DFT results

formula, space group, case, functional, ionization potential [eV]
monoclinic magnesium hafnium titanium nitride (Mg3HfTi2N6), "C2/m, monoclinic", "(010)-oriented surface, 9.2 Å thin film", r2SCAN meta-GGA, 4.53